Compound & Symmetry & System & Method & Result \\
\hline
Al3Ag & - & (111) film, about 9 Å thick & WC & calculated E_g 0.00 eV \\
hexagonal AlC2CdTi4 & P-6m2, #187 & neutral antisite C on the Al sublattice (CAl), periodic cell with 32 atoms & PBE & density of states N(E) averaged over approximately E_F ± 0.4 eV 0.589 states/eV per atom \\
rhombohedral AlAsGaN & R3m, #160 & - & MACE-MPA-0 (machine-learned potential) & volume per atom 16.8 Å^3/atom \\
scheelite-type PbWO4 & I41/a & Cl substituting for O, 1 in 16 & revPBE & net spin magnetic moment per cell 1 μB; maximum atom-resolved spin moment 0.713 μB \\